Calculated properties

Formula	Space group	Case	Functional	Remark	Result
gaseous GeH3⁺	-	singlet, cation of: germyl radical	ωB97X-D3(BJ)	-	zero-point vibrational energy 0.584 eV
first intermediate in the aqueous cleavage of the B-O bond of B(OH)2-OSi(OH)3 (a cluster model of borosilicate glass) by water (helped by ethylenediamine)	-	3 further explicit waters, etchant at 1 mol/L, associative path; at this point: adduct	ωB97M-V/SMD//B3LYP-D4	-	Wiberg bond index of the B–O bond to the leaving group 0.84; intrinsic atomic orbital partial charge on the central boron atom 0.89 e; IAO-derived partial atomic charge on the O being displaced -0.90 e
unsupported 8-cation-layer (101) slab cleaved from ferroelectric o-Hf0.5Zr0.5O2 (Pca21)	-	polar axis c, Hf and Zr in alternate planes, with 2 H2O taken up on each face and 1 × (H⁺ taken off on the positive face and H⁺ added on the negative face) per 37 Å² cell	PBEsol on r²SCAN+rVV10 geometries	not checked against measurements; sensitive to the arrangement of H	vacuum level step across the film (positive-polarization side minus negative-polarization side) 1.16 eV
one Fe atom on suspended single-layer 1H-WS2 with two vertically aligned S vacancies, one per face	-	where it lands, in a periodic sheet of 79 atoms	HSE06+rVV10 on r²SCAN+rVV10 geometries	-	HOMO energy relative to the vacuum level on the atom's side -4.85 eV; LUMO energy referenced to vacuum at the atom-bearing face -4.12 eV
product complex for the gas-phase abstraction reaction WF6 + SiH3 → WF5 + SiH3F	-	doublet	PBE0-D3(BJ)//ωB97X-D3(BJ)	not checked against measurements; strong spin-orbit coupling is left out	relative enthalpy at 298 K (vs. separated reactants) -162.8 kJ mol⁻¹
Al(100) + 25.1 H/nm² (adsorbed on the bare surface)	-	removal of one surface atom as AlH3(g), 1.27 nm² cell	rev-vdW-DF2//r²SCAN+rVV10	not checked against measurements; a rebuilt layer, which a real surface needn't reach; an upper bound	lowest-energy removal cost among the sites examined, any ligands taken off the surface 1.64 eV
reaction Ru(dmbd)(CO)3* → Ru(dmbd)(CO)2* + CO* on Ru(10-15)	-	dmbd: 2,3-dimethylbutadiene	harmonic transition-state theory on r²SCAN+rVV10//rev-vdW-DF2	the same calculation in rev-vdW-DF2 missed its lab check on barriers; a bond is so stretched that an adsorbate may be little more than its pieces; it probably has a faster way to split	log10 of the reverse rate constant in s⁻¹ at 300 °C, per site at unit coverages -10.0
gold	Fm-3m, cubic	selenium replacing gold at the intrinsic stacking fault on the (111) plane	RPBE on r²SCAN geometries	not checked against measurements; a lower structure may be missing	segregation energy at the site closest to the fault plane (negative = bound) -0.085 eV
single oxygen vacancy near the interface between (100)-oriented orthorhombic Hf0.5Zr0.5O2 and the amorphous SiO2 beneath it	-	0.6 Å into the amorphous SiO2 from interface 1, at a site bonded to 1 Hf + 1 Si	HSE06	one site in one model; a metastable level; this method missed its lab check; includes rebonding	vertical level above valence band of orthorhombic Hf0.5Zr0.5O2 (charge +1 to 0) 5.30 eV; E(q = 0, geometry of q = +1) − E(q = 0, relaxed geometry) 2.53 eV; vertical level above valence band of orthorhombic Hf0.5Zr0.5O2 (charge 0 to +1) 0.36 eV; E(q = +1, geometry of q = 0) − E(q = +1, relaxed geometry) 2.41 eV; ΔQ between the relaxed geometries of charge states +1 and 0 14.5 amu^½ Å
otherwise Cl-terminated Si(001)-(2×1)	-	reaction CH3* + H* → CH4(g) (recombinative desorption) at the two atoms of one dimer (Ge-CH3 and Ge-H), 2.36 nm² cell	HSE06-D3(BJ)//r²SCAN+rVV10 with a ωB97M-V cluster correction	r2SCAN+rVV10 missed its lab check on barriers	activation energy 2.72 eV; reverse activation energy relative to the adsorbed products 1.61 eV
amorphous In-Ga-Zn oxide (In:Ga:Zn = 2:1:1)	-	O atom (neighbours Zn at 1.95 Å (which has 4 O), In at 2.27 Å (4 O), In at 2.30 Å (6 O), In at 2.35 Å (6 O); 3.31 Å from the defect) at an O vacancy (charge +1; the missing O was bonded to 2 In and 1 Ga; nearest metals In at 2.0 Å, In at 2.1 Å, Ga at 2.8 Å, Zn at 3.7 Å and Ga at 3.8 Å)	HSE06 on r²SCAN geometries	not checked against measurements; a learned potential made the glass; this form is never the stable one in HSE06	Fermi contact coupling A_iso of ¹⁷O -40.6 MHz; smallest-magnitude principal value of the ¹⁷O hyperfine tensor -30.5 MHz; ¹⁷O HFC tensor principal value of intermediate magnitude -30.6 MHz; principal value of A(¹⁷O) with the largest magnitude -60.7 MHz
gas-phase reaction HfCl(NH2)3 → HfCl(NH2)2 + NH2	-	-	a collision-limit estimate on ωB97M(2)//PBE0-D3(BJ)	not checked against measurements	log₁₀ of the upper-bound high-pressure-limit rate coefficient in s⁻¹ at 200 °C -30.9; log₁₀ of the upper-bound high-pressure-limit rate coefficient in s⁻¹ at 300 °C -22.3; log₁₀ of the upper-bound high-pressure-limit rate coefficient in s⁻¹ at 400 °C -16.4
aqueous-phase Ge–H bond breaking by the OH⁻ ion in GeH(GeH3)2-H (a molecular model of germanium)	-	2 further explicit waters, etchant at 1 mol/L, associative path	LC-ωPBE-D3(BJ)/SMD//B3LYP-D4	this method missed its lab check; rough, as its top isn't a saddle; ωB97M-V's barriers for Ge and SiGe are far above those from measured etch rates	activation free energy at 25 °C (largest rise from the reactants or any earlier minimum) 116.7 kJ mol⁻¹; log10 of the per-bond transition state theory rate in s⁻¹ at 25 °C in 1 M etchant -7.7
hydroxylated monoclinic HfO2(-111), with 2.3 terminal OH and 2.3 bridging OH per nm²	-	band of the bend of OH bonded to two Hf (the lower in wavenumber of 2 such; one mode per cell) at the reacting site before the step O-H* + SiMe2(NMe2)2 → O-SiMe2(NMe2)* + HNMe2, 1.3 nm² cell	PBEsol	not checked against measurements	absolute IR intensity A per cell (E-field perpendicular to the surface) 25 km/mol
Si(110), with one H on each top Si atom	-	etch step (*Si)(*SiH)SiCl2 → the surface without it + SiCl2(g) (SiCl2 leaving; once the site has reacted with 1 HCl), 1.25 nm² cell	r²SCAN+rVV10	-	zero-point correction to the activation barrier -0.06 eV; zero-point correction to the reaction energy (to the separated products) -0.07 eV
the aqueous cleavage of the Si-O bond of Si(OPO(OH)2)(OSiH3)2-OSiH3 (a cluster model of SiO2) by H3PO4	-	3 further explicit waters, etchant at 1 mol/L, associative path	ωB97M-V/C-PCM//B3LYP-D4	this method missed its lab check	G_rel of the reactant complex (RC) at 25 °C, with the infinitely separated reactants set to zero 0.8 kJ mol⁻¹; ΔG of the first intermediate (adduct) vs. separated reactants at 25 °C 19.1 kJ mol⁻¹; ΔG(separated reactants → adduct Int2) at 25 °C 31.9 kJ mol⁻¹; G_rel of the 3rd intermediate (adduct, T = 25 °C, zero at isolated reactants) 21.6 kJ mol⁻¹; ΔG(TS3, Si–O cleavage) vs. separated reactants at 25 °C 28.7 kJ mol⁻¹; G(product complex) − G(separated reactants) at 25 °C 3.4 kJ mol⁻¹
iridium	Fm-3m, cubic	in shear on (110) along [1-10], other stresses relaxed	r2SCAN	-	true shear stress at a shear strain of 1.4% 2.69 GPa; true shear stress at a shear strain of 3.5% 6.79 GPa; true shear stress at a shear strain of 7% 13.3 GPa; true shear stress at a shear strain of 10.5% 19.3 GPa
bare TiN(100) surface	-	tricarbonyl(2,3-dimethylbutadiene)ruthenium adsorbed on a full inhibitor layer of trimethoxy(propyl)silane (bound by Si(nPr)(OMe)3 → SiC5H13O2* + CH3O*; 1.7 per nm²), less one molecule per cell,, 1.78 nm² cell, gas at 10 Pa	transition-state theory on r²SCAN+rVV10	not checked against measurements; with estimated vibrations	log₁₀ of the equilibrium fractional surface coverage of the undissociated molecule at 250 °C, reactions excluded -0.2
wz-Al0.67Sc0.33N:Zn,Ti with 2.08% Zn and 2.08% Ti as percentages of all cation sites	-	stress-free, one quasi-random Al30Sc16TiZnN48 cell	PBEsol	-	longitudinal sound velocity v_33^D 8.28 km/s
CoSi2	Fm-3m	free-standing 0.61 nm thick (111) film, 6 atomic layers, both faces Si-terminated and cut 0.77 Å above the next Co layer, with 8.2 N atoms/nm² adsorbed in an ordered layer on the top face, 300 K, current along [10-1]	PBEsol on rescaled r²SCAN geometries	not checked against measurements	ballistic conductance divided by width (G_b/W) 5.09 G₀/nm; ballistic conductance per unit cross-sectional area 0.643 ×10¹⁵ S/m²; ballistic conductance per unit area relative to bulk 0.799; conductivity relative to bulk at the same constant relaxation time 0.390; ballistic conductance relative to the clean film along the same crystal direction 0.610
amorphous Si3N4 with NH2 and NH surface densities of 4.3 and 4.3 nm⁻², respectively	-	C atom (in CO; bonded to O, and to N and Si of the surface) of reacted CO (inserted into a surface Si-N bond), coverage 0.86 per nm²	PBEsol ΔSCF on r²SCAN+rVV10 geometries	not checked against measurements; one small patch, and a learned potential made the glass; the surface is metastable, as it has a lower form; other products may be lower; less sure, as electrons probably drifted into a level that the hole pulls down	C 1s XPS chemical shift referenced to the C atom bonded to O in the free CO molecule -5.87 eV
Al(CH3)I2 on the (111) surface of copper	-	-	detailed balance with unit sticking on optB88-vdW//rev-vdW-DF2	the same calculation in rev-vdW-DF2 missed its lab check on binding energies	log10 k_des(200 °C) in s⁻¹ -5.6; log10 k_des(300 °C) in s⁻¹ -1.7; log10 k_des(400 °C) in s⁻¹ 1.0
Pt(CH2CHCH2)2/SiCl4/H2 thermal ALD process for PtSi on Si-terminated PtSi(011) (b < a < c)	-	doses: 10 Pa for 2 s then 100 Pa for 10 s then 100 Pa for 10 s, with 5 s purges	a mean-field microkinetic model on RPBE//rev-vdW-DF2 (worse than guessing on published processes)	this model missed its lab check; growth from the precursor alone may be false; the model has no sink for the precursor's carbon, so any that stays limits growth; saturation is unsure, as dense layers rebuild the surface; no growth of PtSi; that may be false, as this functional puts deposition too far uphill	net growth per cycle of platinum at a deposition temperature of 100 °C 0.00 atoms/nm²; net growth per cycle of silicon at a deposition temperature of 100 °C 0.00 atoms/nm²
single gas-phase pair of neutral Fe and Ta atoms	-	lowest electronic state found, head-on collision, by centre-of-mass energy	scalar-relativistic MP2	not checked against measurements; lacks spin-orbit coupling, which matters here	r_min(E = 100 eV) 1.026 Å
aqueous cleavage of the Si-C bond of Si(OH)3-C≡CH (a cluster model of a low-k film, as made or after a plasma) by F⁻	-	3 further explicit waters, etchant at 1 mol/L, associative path	LC-ωPBE-D3(BJ)/SMD//B3LYP-D4	this method missed its lab check; B3LYP-D4 and ωB97M-V disagree, so the saddle may be misplaced	activation free energy at 25 °C (largest rise from the reactants or any earlier minimum) 64.2 kJ mol⁻¹; log10 of the per-bond transition state theory rate in s⁻¹ at 25 °C in 1 M etchant 1.6
reaction CF2Cl2(g) → CFCl2(g) + F(g)	-	-	CCSD(T)//ωB97X-D3(BJ)	not checked against measurements	ΔE_diss(0 K) 4.90 eV
low-density a-InGaZnO4 (ρ = 5.24 g/cm³)	-	Ga atom (bonded to 4 O at 1.80 to 1.89 Å), defect-free, quenched sample 5	r²SCAN with semicore states	such values missed their lab check; a learned potential made the glass	gallium-71 quadrupolar coupling C_Q -16.2 MHz
glassy In2O3	-	In atom (bonded to 6 O at 2.10 to 2.59 Å), defect-free, quenched sample 3	r2SCAN	such values missed their lab check, which had only other elements; a learned potential made the glass	¹¹⁵In NMR quadrupolar coupling parameter C_Q -259 MHz; η_Q 0.67
CaPdPb	P-62m, hexagonal	r2SCAN structure	HSE06	-	average Fermi velocity 6.94 ×10⁵ m/s
polar orthorhombic ZrO2 (space group Pca2_1) with compensating V_O on 1.56% of O sites and La on 6.25% of cation sites, the dopants filling adjacent cation planes normal to the b axis in turn	-	stress-free, Zr30La2O63 cell, uniform polarization reversal through the tetragonal structure	r2SCAN	not checked against measurements	activation barrier for ferroelectric switching 40.0 meV per formula unit; ΔE between final and initial polarization states, E_final − E_initial, with dopants kept on their original sites 22.7 meV per formula unit; switched charge density along c divided by two (P_s) 45.1 μC/cm²
the gas-phase reaction Zr(MeCp)F3 → Zr(MeCp)F2 + F	-	-	PBE0-D3(BJ)	not checked against measurements	bond strength as the dissociation enthalpy at T = 298 K 611.8 kJ mol⁻¹; entropy of reaction, ΔS_rxn (T = 298 K, P = 1 bar) 146 J/(mol K)
gaseous BH(AsH3)	-	name: (arsine)hydridoboron	ωB97M-V without VV10//ωB97X-D3(BJ)	a ground state's spin is unsure; a species has a lower, rearranged form	permanent electric dipole moment 3.35 D